Formula; System; Functional; Remark; Result
atomic Al adsorbed on Al/Ru-terminated RuAl(110); -; rev-vdW-DF2; -; "d_min(Al–Ru), adsorbate Al to surface Ru 2.41 Å; shortest bond between an Al atom of the adsorbate and an Al atom of the surface 2.84 Å"
Al(CH3)3 adsorbed on Ru(0001) precovered with 1.3 hfac per nm²; 1.59 nm² cell, hfac: hexafluoroacetylacetonate; rev-vdW-DF2; an adsorbed state may be short-lived; "d_min(Al–Ru), adsorbate Al to surface Ru 2.49 Å; d_min(C–Ru), adsorbate C to surface Ru 2.34 Å; length of the longest Al-C bond within the adsorbed species 2.10 Å; length of the Al–H bond in the adsorbed state 2.00 Å"